* TaNbP4 (Cm), (010) surface, 8.1 Å film: PW91 (remark: doubtful: it includes the strain energy of another functional's geometry) E$_{surf}$ 1.94 J/m²
* BiGeSbTe₄ (C2/m), Oᵢ×, 42-atom supercell, elemental reference states: rVV10 E$_{form}$ -0.92 eV